First-principles data

isolated Ru adatom on Co(0001) covered with 0.25 ML of I by transition-state theory on r2SCAN+rVV10 with RPBE's prefactor (remark: not checked against measurements; the search for paths was incomplete; the added element's arrangement is assumed; the prefactor is assumed, and may be tenfold off) → rate per path of hopping in the second easiest direction (25 °C) 3.3e+06 s⁻¹, rate per path of hopping in the second easiest direction (100 °C) 5.3e+07 s⁻¹, rate per path of hopping in the second easiest direction (250 °C) 1.3e+09 s⁻¹, rate per path of hopping in the second easiest direction (400 °C) 7.2e+09 s⁻¹
AuAl2 (Fm-3m), free-standing 0.59 nm diameter [100] nanowire, 9 atoms per repeat, as Al6Au3, 300 K, current along the wire by PBEsol + non-self-consistent spin-orbit coupling on rescaled r2SCAN geometries (remark: not checked against measurements; partly reconstructed from the ideal cut; run without spin, though it may be magnetic) → ballistic conductance (Fermi level shifted by -0.2 eV) 1.47 G₀, ballistic conductance (Fermi level shifted by -0.1 eV) 1.60 G₀, ballistic conductance (Fermi level shifted by +0.1 eV) 2.63 G₀, ballistic conductance (Fermi level shifted by +0.2 eV) 2.01 G₀